compound & system & theory & remark & ²H NMR quadrupolar coupling parameter C_Q [MHz] & EFG tensor asymmetry \\
\hline
low-density amorphous structure of InGaZnO$_4$ at 5.24 grams per cubic centimetre & H atom (neighbours Ga at 1.55 Å (which has 3 O); nearest O at 2.72 and 2.72 Å) at an O vacancy holding one H (charge -1; as H on metal; the missing O was bonded to 2 Ga and 1 Zn; nearest metals Ga at 2.0 Å, Ga at 2.2 Å, In at 2.6 Å, Zn at 2.6 Å and Ga at 3.3 Å) & DFT (r2SCAN) & such values missed their lab check, which had only other elements; a learned potential made the glass; it may ionize in a larger cell; metals trap two of the electrons, and in HSE06 such forms are almost never as stable as charge +1 & 0.080 & 0.03 \\